formula; space group; method; CIELAB lightness; CIE a*; CIE 1976 b* coordinate; C*
SrPd3Ga5; Cmcm, orthorhombic; r2SCAN; 81; 4; 9; 10
Sc2Zn16Ge; R3m, rhombohedral; r2SCAN; 82; 2; -5; 5
Y5BSe4; I4/m, tetragonal; r2SCAN; 55; 8; -2; 8
Mg5Pd4In4; I4/m, tetragonal; r2SCAN; 84; 4; -3; 5
HfRu4Zn2Ge; P4/mmm, tetragonal; r2SCAN; 71; 3; -4; 5
Y5RhIn2; Pbam; r2SCAN; 76; 2; 10; 10
Zr2Ni; Pnma, orthorhombic; r2SCAN; 76; 3; -2; 4
CeCuGe; P63/mmc, hexagonal; r2SCAN; 73; 1; 8; 8
HfCu2Ga2; P4/nmm, tetragonal; r2SCAN; 74; 1; 2; 3
Y6NiRh5; Cmmm, orthorhombic; r2SCAN; 71; 10; 8; 13
Rh2CuSn2; Pmma, orthorhombic; r2SCAN; 72; 1; 3; 3
RhUS3; Pnma; r2SCAN; 68; 1; 2; 2
Y2Ni3Ga4Al; P-4m2, tetragonal; r2SCAN; 76; 5; 6; 8
HfZr3Bi2; Cmmm; r2SCAN; 77; 1; 5; 5
η-Nb3Cr3C; -; r2SCAN; 82; 0.00; 3; 3
CoPd8; I4/mmm; r2SCAN; 87; 1; 3; 3